Task: estimate the GGA-PBEsol result for W8Nb (space group I4/mmm).
Answer: lowest optical phonon at the zone centre (negative if imaginary) 124.5 cm⁻¹

Task: estimate the SevenNet-0 (machine-learned potential) result for ZnHg3Te4 (space group I-42m).
Answer: lowest optical phonon at the zone centre (negative if imaginary) 20.60 cm⁻¹

Task: estimate the GGA-PBEsol result for In3Au4Sb3 (space group P3m1).
Answer: lowest optical phonon at the zone centre (negative if imaginary) 26.26 cm⁻¹

Q: What does PET-OMat-S (machine-learned potential) give for Ta6W5Al (space group Immm)?
A: The lowest optical phonon at the zone centre (negative if imaginary) is 98.91 cm⁻¹.

Task: estimate the GGA-PBEsol result for Ga3In (space group I4/mmm).
Answer: lowest optical phonon at the zone centre (negative if imaginary) 24.22 cm⁻¹

Q: What does PET-OMAD-S (machine-learned potential) give for Ba2GaSn6 (space group Fm-3m)?
A: The lowest optical phonon at the zone centre (negative if imaginary) is 20.61 cm⁻¹.

Task: estimate the GGA-PBEsol result for Ir3ZrY2 (space group P6_3/mmc).
Answer: lowest optical phonon at the zone centre (negative if imaginary) 53.66 cm⁻¹

Q: What does GGA-PBEsol give for Au6In2Sn (space group C2/m)?
A: The lowest optical phonon at the zone centre (negative if imaginary) is 14.88 cm⁻¹.

Q: What does SevenNet-l3i5 (machine-learned potential) give for LaBa4O5 (space group I4)?
A: The lowest optical phonon at the zone centre (negative if imaginary) is 70.97 cm⁻¹.

Task: estimate the GGA-PBEsol result for SnAuBa (space group P-6m2).
Answer: lowest optical phonon at the zone centre (negative if imaginary) 73.02 cm⁻¹

Task: estimate the GGA-PBEsol result for GaZr2C (space group P6_3/mmc).
Answer: lowest optical phonon at the zone centre (negative if imaginary) 67.21 cm⁻¹

Q: What does GGA-PBEsol give for Ti6CSb2 (space group Fm-3m)?
A: The lowest optical phonon at the zone centre (negative if imaginary) is 101.1 cm⁻¹.

Q: What does GGA-PBEsol give for Pd4Sr2P3 (space group I-4m2)?
A: The lowest optical phonon at the zone centre (negative if imaginary) is 74.02 cm⁻¹.

Q: What does MACE-MPA-0 (machine-learned potential) give for AuNiLa2Mg4 (space group Amm2)?
A: The lowest optical phonon at the zone centre (negative if imaginary) is 62.68 cm⁻¹.

Task: estimate the MACE-MPA-0 (machine-learned potential) result for CrRh (space group P4/mmm).
Answer: lowest optical phonon at the zone centre (negative if imaginary) 151.2 cm⁻¹

Task: estimate the GGA-PBEsol result for Sn2ZrHfS8 (space group I-4m2).
Answer: lowest optical phonon at the zone centre (negative if imaginary) -59.55 cm⁻¹